{"formula": "Hf3Ta4NbC8", "sg": "P2/m", "xc": "r2SCAN+SOC", "density of states within about 0.4 eV of the Fermi energy [states/eV per atom]": 0.264}
{"formula": "Ag3BiTe4", "sg": "C2/m, no. 12", "case": "neutral antisite Ag on the Te sublattice (next to 5 Ag and 1 Bi), 24 atoms per supercell", "xc": "LDA", "density of states within about 0.4 eV of the Fermi energy [states/eV per atom]": 0.437}
{"formula": "NbSe4", "sg": "C2/c, no. 15", "xc": "optB88-vdW", "density of states within about 0.4 eV of the Fermi energy [states/eV per atom]": 0.276}
{"formula": "CoSi4", "sg": "I4/mmm, no. 139", "case": "Ge incorporated on the Si sublattice, substitution level 1/20", "xc": "BEEF-vdW", "density of states within about 0.4 eV of the Fermi energy [states/eV per atom]": 0.302}
{"formula": "B2 RuAl", "sg": "Pm-3m", "case": "Be substituting for Al, 12.5% Be", "xc": "MS2", "remark": "doubtful", "density of states within about 0.4 eV of the Fermi energy [states/eV per atom]": 0.816}
{"formula": "La2Ag3Zn4In", "sg": "P-4m2", "case": "neutral La-on-Zn antisite (site 1 of 3), 30-atom cell", "xc": "HISS", "density of states within about 0.4 eV of the Fermi energy [states/eV per atom]": 0.533}
{"formula": "4Ha-Se2Ta", "case": "Pd incorporated on the Ta sublattice (site 1 of 3), substitution level 1/16", "xc": "r²SCAN", "remark": "doubtful: the cells may differ in a second way, such as a distortion that only some of them made, so their differences needn't come from the stated change", "density of states within about 0.4 eV of the Fermi energy [states/eV per atom]": 0.494}
{"formula": "GaLa3O", "sg": "P4/mmm, no. 123", "case": "neutral H at an interstitial site, 25 atoms per supercell", "xc": "LDA", "density of states within about 0.4 eV of the Fermi energy [states/eV per atom]": 0.799}
{"formula": "AuMg6Pt5", "sg": "P2/m, no. 10", "case": "Sn incorporated on the Mg sublattice (next to 2 Au, 4 Mg and 6 Pt), substitution level 1/12", "xc": "rVV10", "density of states within about 0.4 eV of the Fermi energy [states/eV per atom]": 0.280}
{"formula": "La6As2SbBi3", "sg": "C2/m", "xc": "BEEF-vdW", "density of states within about 0.4 eV of the Fermi energy [states/eV per atom]": 0.217}
{"formula": "Al3Ti2Zn", "sg": "P63/mmc, no. 194", "xc": "r2SCAN+rVV10", "density of states within about 0.4 eV of the Fermi energy [states/eV per atom]": 0.604}
{"formula": "MoN6Nb2Zr3", "sg": "P3m1, no. 156", "case": "Ta incorporated on the Nb sublattice (site 2 of 2), substitution level 1/8", "xc": "r²SCAN", "density of states within about 0.4 eV of the Fermi energy [states/eV per atom]": 0.385}
{"formula": "Mg2Pt9Sn", "sg": "P4/mmm, no. 123", "case": "neutral Pt vacancy (site 3 of 4), 24 atoms per supercell", "xc": "SCAN", "density of states within about 0.4 eV of the Fermi energy [states/eV per atom]": 0.640}
{"formula": "TaPdCu4", "sg": "F-43m", "case": "V substituting for Ta, 1 in 4", "xc": "r2SCAN+D3(BJ)", "remark": "doubtful: the average over energy may be far from the value at the Fermi level itself, and can even change the other way", "density of states within about 0.4 eV of the Fermi energy [states/eV per atom]": 0.492}
{"formula": "Pd7Te", "sg": "Fm-3m", "xc": "LDA (VWN)", "density of states within about 0.4 eV of the Fermi energy [states/eV per atom]": 1.248}
{"formula": "GeLaNi", "sg": "P4/nmm, no. 129", "case": "neutral interstitial La, 24 atoms per supercell", "xc": "GGA-PBEsol", "density of states within about 0.4 eV of the Fermi energy [states/eV per atom]": 0.756}
{"formula": "AlCrCu", "sg": "P4/nmm, no. 129", "case": "Cd incorporated on the Al sublattice, substitution level 1/8", "xc": "GGA-PBEsol", "density of states within about 0.4 eV of the Fermi energy [states/eV per atom]": 0.476}
{"formula": "Mo6Nb", "sg": "R-3, no. 148", "case": "neutral Nb vacancy, 35 atoms per supercell", "xc": "r²SCAN", "density of states within about 0.4 eV of the Fermi energy [states/eV per atom]": 0.595}
{"formula": "CuGa2Sc2", "sg": "P4/mbm, no. 127", "case": "neutral Cu vacancy, 30 atoms per supercell", "xc": "GGA-PBEsol", "density of states within about 0.4 eV of the Fermi energy [states/eV per atom]": 0.663}
{"formula": "ordered WVSTe2.5Se0.5", "sg": "Cm, no. 8", "xc": "SG4", "density of states within about 0.4 eV of the Fermi energy [states/eV per atom]": 0.552}
{"formula": "PtS6Ta2", "sg": "C2/m, no. 12", "xc": "optB88-vdW", "density of states within about 0.4 eV of the Fermi energy [states/eV per atom]": 0.125}
{"formula": "Al3AsN2", "sg": "P3m1, no. 156", "case": "neutral As vacancy (site 2 of 2), 48 atoms per supercell", "xc": "GGA-PBEsol", "density of states within about 0.4 eV of the Fermi energy [states/eV per atom]": 0.123}
{"formula": "Sc4PtAu2Zn", "sg": "R-3m", "case": "Ni substituting for Pt, 1 in 4", "xc": "LDA", "density of states within about 0.4 eV of the Fermi energy [states/eV per atom]": 0.794}
{"formula": "Pd2AuBi4", "sg": "R-3m", "case": "neutral Pd vacancy, 28-atom cell", "xc": "r2SCAN+D3(BJ)", "density of states within about 0.4 eV of the Fermi energy [states/eV per atom]": 0.415}
{"formula": "Al2FeRh3", "sg": "P4/mmm, no. 123", "case": "Ni incorporated on the Fe sublattice, substitution level 1/4", "xc": "GGA-PBEsol", "density of states within about 0.4 eV of the Fermi energy [states/eV per atom]": 0.516, "spin polarisation in the vicinity of the Fermi level [%]": -46.13, "total spin magnetic moment of the cell [μB]": 13.86, "highest spin moment of any atom [μB]": 3.228}
{"formula": "MgLaYAl", "sg": "F-43m", "xc": "r²SCAN", "density of states within about 0.4 eV of the Fermi energy [states/eV per atom]": 0.605}
{"formula": "CuPtSn2Zn3", "sg": "P63/mmc, no. 194", "case": "neutral Sn vacancy, 42 atoms per supercell", "xc": "HSE", "density of states within about 0.4 eV of the Fermi energy [states/eV per atom]": 0.225}
{"formula": "Ba3SrZn8Al2Sn6", "sg": "Fmm2", "xc": "r²SCAN", "remark": "doubtful", "density of states within about 0.4 eV of the Fermi energy [states/eV per atom]": 0.237}
{"formula": "CaIrSr2", "sg": "Pnma, no. 62", "xc": "optB88-vdW", "density of states within about 0.4 eV of the Fermi energy [states/eV per atom]": 0.531}
{"formula": "Ba3Sn2Zn2", "sg": "C2/m, no. 12", "case": "Y incorporated on the Ba sublattice (8-fold site), substitution level 1/12", "xc": "r2SCAN+SOC", "density of states within about 0.4 eV of the Fermi energy [states/eV per atom]": 0.586}
{"formula": "CaSnZn", "sg": "F-43m, no. 216", "case": "Ga incorporated on the Sn sublattice, substitution level 1/8", "xc": "r2SCAN+SOC", "density of states within about 0.4 eV of the Fermi energy [states/eV per atom]": 0.165}
{"formula": "AlHf3Ru4", "sg": "R-3m, no. 166", "case": "neutral Ru vacancy (14-fold site), 32 atoms per supercell", "xc": "r²SCAN", "density of states within about 0.4 eV of the Fermi energy [states/eV per atom]": 0.414}